First-principles data

Formula & Theory & Energy relative to the rutile phase [meV atom⁻¹] \\
\hline
quartz-type GeO2 & SCAN & 89.59 \\